DFT results

## a-SiO2 with a surface OH coverage of 4.1 per nm², reaction Mo(PhEt)2 → Mo(PhEt)* + PhEt (Mo(PhEt)2 = bis(ethylbenzene)molybdenum), 1.45 nm² cell, gas at 10 Pa
transition-state theory on ωB97M-V//r2SCAN+rVV10 results
remark: r2SCAN+rVV10 missed its lab check on sticking probabilities; a lower path may exist; from a constrained structure, not a true saddle; one patch of a glass that a learned potential made; the slab has a lower form; with estimated vibrations
common logarithm of the net per-site reaction rate in s⁻¹ at 150 °C, competition from other reactions ignored: -20.2
common logarithm of the net per-site reaction rate in s⁻¹ at 250 °C, competition from other reactions ignored: -16.5
common logarithm of the net per-site reaction rate in s⁻¹ at 350 °C, competition from other reactions ignored: -14.2
common logarithm of the net per-site reaction rate in s⁻¹ at 450 °C, competition from other reactions ignored: -12.6

## β-Si3N4(0001) slab carrying 6.0 OH and 6.0 NH surface groups per nm², reaction O-H* + Ru(EtCp)2 → O-Ru(EtCp)* + EtCpH (Ru(EtCp)2 = bis(ethylcyclopentadienyl)ruthenium), 1.50 nm² cell, gas at 10 Pa
transition-state theory on rev-vdW-DF2//r2SCAN+rVV10 results
remark: this method missed its lab check on sticking probabilities; the slab has a lower form
common logarithm of the net per-site reaction rate in s⁻¹ at 150 °C, competition from other reactions ignored: -17.9
common logarithm of the net per-site reaction rate in s⁻¹ at 250 °C, competition from other reactions ignored: -13.5
common logarithm of the net per-site reaction rate in s⁻¹ at 350 °C, competition from other reactions ignored: -10.5
common logarithm of the net per-site reaction rate in s⁻¹ at 450 °C, competition from other reactions ignored: -8.4

## a-Al2O3 with a surface OH coverage of 7.2 per nm², reaction C2F3O2* + H* → CF3COOH at a full inhibitor layer of CF3COOH (bound by CF3COOH + OH* → C2O2F3* + H2O; 3.6 per nm²), 1.11 nm² cell
transition-state theory on rev-vdW-DF2//r2SCAN+rVV10 results
remark: r2SCAN+rVV10 missed its lab check on layers' densities and losses; one patch of a glass that a learned potential made; the loss may only thin the layer; the slab has a lower form
common logarithm of the net per-site reaction rate in s⁻¹ at 150 °C, competition from other reactions ignored: 1.8
common logarithm of the net per-site reaction rate in s⁻¹ at 250 °C, competition from other reactions ignored: 4.9
common logarithm of the net per-site reaction rate in s⁻¹ at 350 °C, competition from other reactions ignored: 6.9
common logarithm of the net per-site reaction rate in s⁻¹ at 450 °C, competition from other reactions ignored: 8.1

## bare ruthenium(0001), reaction Hf(MeCp)2Me(OMe) → C14H19HfO* + H* (by C-H scission; Hf(MeCp)2Me(OMe) = methoxo(methyl)bis(methylcyclopentadienyl)hafnium) at a full inhibitor layer of trimethoxy(propyl)silane (bound by Si(nPr)(OMe)3 → SiC6H15O3* + ½ H2; 1.9 per nm²), less one molecule per cell,, 1.57 nm² cell, gas at 10 Pa
transition-state theory on rev-vdW-DF2//r2SCAN+rVV10 results
remark: not checked against measurements; an unconfirmed saddle; assumes that the H is carried off; other bonds change too; with estimated vibrations
common logarithm of the net per-site reaction rate in s⁻¹ at 150 °C, competition from other reactions ignored: 1.7
common logarithm of the net per-site reaction rate in s⁻¹ at 250 °C, competition from other reactions ignored: 1.5
common logarithm of the net per-site reaction rate in s⁻¹ at 350 °C, competition from other reactions ignored: 0.6